| compound | space group | system | functional | remark | result |
|---|---|---|---|---|---|
| O vacancy with added H near the interface of amorphous HfO2 on monolayer WSe2 | - | within non-crystalline HfO2, 2.0 Å from interface no. 1 | HSE06+D3(BJ) | one site in one model; shallow levels aren't counted; the passivant doesn't stay bonded at the defect; a nearby site is lower; a lower state of another sort isn't counted; includes a wider rearrangement of the stack | stable charge state with the Fermi level at the VBM of monolayer WSe2 3 e; most stable charge state for EF at the CBM of single-layer WSe2 1 e |
| hydroxyl-covered (0001) face of alpha-Al2O3 bearing 15.3 bridged OH groups per square nanometre | - | O atom (in C9H21O3Ti; bonded to C and Ti; accepting an H bond from O; one of 3 alike) of the adsorbed product of the step O-H* + Ti(OiPr)4 → O-Ti(OiPr)3* + iPrOH, coverage 0.73 × 10¹⁴ cm⁻² | r2SCAN on r2SCAN+rVV10 geometries | the product may have lower forms | ground-state q_Bader(O) -1.18 e; atoms-in-molecules (AIM) charge on O with the core vacancy present and its charge counted -0.71 e; increase in the adsorbate's Bader electron population with the core hole (an overestimate of the charge transfer) 0.20; range of initial-state O 1s core-level shifts among like atoms (max − min) 0.28 eV |
| amorphous In-Zn mixed oxide with a molar In-to-Zn ratio of 1:2 | - | Zn atom (bonded to 4 O at 1.91 to 2.08 Å) (the higher in coupling of 2 such), undefected host, quenched structure no. 2 | HSE06 on r2SCAN geometries | such values missed their lab check; a learned potential made the glass | QCC C_Q for Zn-67 22.9 MHz |
| decomposition AlF2I* → AlFI* + F* over Al-terminated γ-TiAl(110) | - | - | rev-vdW-DF2 | this method puts whole depositions too far uphill | ΔE_rxn (species adsorbed separately) 0.41 eV |
| rupture of the Zr–O linkage of Zr(OH)3–OSi(OH)3 (a molecular model of zirconium silicate) on reaction with HF in water | - | with 3 extra explicit water molecules and 1 M etchant, route where the new group first attaches to the metal | LC-ωPBE-D3(BJ)/SMD//B3LYP-D4 | this method missed its lab check; includes the metal's uptake of water; the metal may hold too few waters; forms with a further bridge, which can be much lower, were left out | relative Gibbs energy of the pre-reactive complex (25 °C, separated reactants as zero) -43.8 kJ mol⁻¹; free energy of the Zr–F bond-forming transition state TS1 relative to the isolated reactants at 25 °C -5.1 kJ mol⁻¹; ΔG for forming the first intermediate, with the bond unbroken and a new non-water ligand on the metal, from the separate reactants at 25 °C -77.6 kJ mol⁻¹; ΔG(separated reactants → TS2) at 25 °C with 2 H transfers in TS2 -29.9 kJ mol⁻¹; Gibbs free energy change at 25 °C from the separated reactants to the second intermediate, with the bond intact and a new non-water ligand on the metal center -37.9 kJ mol⁻¹; ΔG(TS3, Zr–O cleavage) vs. separated reactants at 25 °C -23.9 kJ mol⁻¹ |
| third transition state in the aqueous cleavage of the Si-O bond of Si(OH)2F-OSiH3 (a cluster model of SiO2) by NH2OH (by its O) | - | 3 further explicit waters, etchant at 1 mol/L, associative path; at this point: Si-O breaks | B3LYP-D4/C-PCM | - | Si(central)–O(leaving) bond length 2.287 angstrom; imaginary frequency magnitude 148 cm-1 |
| proton dissociation step [TiO(H3PO4)(H2O)4]^2+ <=> [TiO(H2PO4)(H2O)4]^+ + H^+ in water | - | ligand, in any protonation state: phosphate | ωB97M-V/SMD//B3LYP-D4 with 12 explicit outer waters plus a DLPNO-CCSD(T) correction found without them | the same calculation in ωB97M-V/SMD missed its lab check; the method's mean absolute error on like measurements is 1.9 log units | negative base-10 logarithm of the acid dissociation constant at 25 °C -0.3 |
| HfNiSi | Pnma | at the r2SCAN equilibrium geometry, lattice constants ordered b < a < c | GGA-PBEsol | - | areal ballistic conductance for transport normal to the (001) plane 0.0742 ×10¹⁵ S/m²; areal ballistic conductance for transport normal to the (100) plane 0.0670 ×10¹⁵ S/m²; areal ballistic conductance for transport normal to the (010) plane 0.0800 ×10¹⁵ S/m²; areal ballistic conductance for transport normal to the (110) plane 0.0783 ×10¹⁵ S/m²; areal ballistic conductance for transport normal to the (101) plane 0.0749 ×10¹⁵ S/m²; areal ballistic conductance for transport normal to the (011) plane 0.0788 ×10¹⁵ S/m² |
| adatom on Cu(111) | - | added Cu atom (originally bonded to 3 Cu) carrying 2 Me2amd (Me2amd = N,N'-dimethylacetamidinate), A = 1.37 nm² per surface cell | r2SCAN+rVV10 | - | atomic charge of Cu from Bader analysis 0.54 e; Q_Bader(ligands, total) -1.04 e; outward displacement of the Cu atom 0.10 angstrom; shortest Cu-surface bond distance, d_min 2.39 angstrom; remaining surface coordination of the Cu atom, ligands excluded 4 |
| dissociation of adsorbed RuCl2(CO) into adsorbed RuCl(CO) and Cl on Ru(0001) | - | - | optB88-vdW//rev-vdW-DF2 | this method puts whole depositions too far uphill | ΔE_rxn (species adsorbed separately) -0.81 eV |
| Pd3Tl2Se2 | R-3m | r2SCAN-relaxed structure | LAK + Boltzmann transport with a constant mean free path | not checked against measurements | Δρ⊥/ρ0 (orbital, averaged over three axes, Bλ = 100 T·nm) 3.0 %; Δρ⊥/ρ0 (orbital, averaged over three axes, Bλ = 1000 T·nm) 75 %; ordinary (orbital) longitudinal magnetoresistance averaged over three axes at a field–mean-free-path product of 100 T nm 1.4 %; ordinary (orbital) longitudinal magnetoresistance averaged over three axes at a field–mean-free-path product of 1000 T nm 27 % |
| one Sb atom on free-standing monolayer 1H-MoS2 with three empty S columns about one ring | - | - | RPBE on r2SCAN+rVV10 geometries | not checked against measurements; leaving the opening costs more | energy barrier for passing through the monolayer from the landing site 2.23 eV |